{"compound": "clean 4H-SiC (11-20)", "system": "Si atom (in Cl3Si; bonded to 3 Cl, and to C of the surface) of reacted SiCl4 (split into Cl3Si (on C and Si) and Cl (on Si)), surface concentration Γ = 0.93 nm⁻²", "method": "r2SCAN on r2SCAN+rVV10 geometries", "remark": "other products may be lower", "Bader effective charge of silicon in the ground state [e]": 2.81}
{"compound": "bare Si0.5Ge0.5(100) in the p(2×2) buckled-dimer reconstruction", "system": "surface Si atom (bonded to Si and 2 Ge, and to O of the adsorbate; 4.2 Å below the adsorbate-free surface's top heavy atom) beside reacted RuO4 (split into ORu (on Ge and Si), 2 × O (on Ge and Si) and O (on Si)), surface concentration Γ = 0.82 nm⁻²", "method": "r2SCAN on r2SCAN+rVV10 geometries", "remark": "one random arrangement of the alloy; other products may be lower", "Bader effective charge of silicon in the ground state [e]": 1.05, "Bader charge of Si with the core hole (hole charge included) [e]": 0.19}
{"compound": "pristine β-Si3N4(0001)", "system": "surface Si atom (bonded to 3 N, and to N of the adsorbate; 0.2 Å below the adsorbate-free surface's top heavy atom; Si-N 1.73 to 1.76 Å, Si-adsorbate N 1.74 Å) beside intact adsorbed SiH2(NHtBu)2, surface concentration Γ = 0.67 nm⁻²", "method": "r2SCAN on r2SCAN+rVV10 geometries", "remark": "the surface is metastable, as it has a lower form; partly dissociated, with a bond stretched by over 18%; at best metastable, as a reacted form is lower", "Bader effective charge of silicon in the ground state [e]": 3.07, "Bader charge of Si with the core hole (hole charge included) [e]": 3.00}
{"compound": "(2×1)-reconstructed Si(100) surface with each dimer atom capped by one H", "system": "surface Si atom (bonded to 3 Si, and to Ni of the adsorbate; 1.3 Å below the adsorbate-free surface's top heavy atom; one of 2 alike) beside the adsorbed product of the step Si-H* + NiCp2 → Si-Ni(C5H5)* + CpH, surface concentration Γ = 0.85 nm⁻²", "method": "r2SCAN on r2SCAN+rVV10 geometries", "remark": "the product may have lower forms", "Bader effective charge of silicon in the ground state [e]": 0.08, "Bader charge of Si with the core hole (hole charge included) [e]": -1.25, "initial-state Si 2p3/2 CLS range over like atoms (max − min) [eV]": 0.06}
{"compound": "bare Pnma-NiSi(010) (shortest cell edge along b)", "system": "surface Si atom (bonded to 4 Ni and Si, and to Ge of the adsorbate; level with the adsorbate-free surface's top heavy atom) beside intact adsorbed GeCl4, surface concentration Γ = 0.89 nm⁻²", "method": "r2SCAN on r2SCAN+rVV10 geometries", "remark": "the thin slab distorts; the surface is metastable, as it has a lower form; partly dissociated, with a bond stretched by over 18%; at best metastable, as a reacted form is lower", "Bader effective charge of silicon in the ground state [e]": 0.37, "Bader charge of Si with the core hole (hole charge included) [e]": -0.46}
{"compound": "α-cristobalite SiO2(101) slab with a surface F density of 4.9 atoms/nm²", "system": "surface Si atom (bonded to F and 3 O, and to N of the adsorbate; 1.2 Å below the adsorbate-free surface's top heavy atom) beside intact adsorbed SiMe2(NMe2)2, surface concentration Γ = 0.61 nm⁻²", "method": "r2SCAN on r2SCAN+rVV10 geometries", "Bader effective charge of silicon in the ground state [e]": 3.23, "Bader charge of Si with the core hole (hole charge included) [e]": 3.35}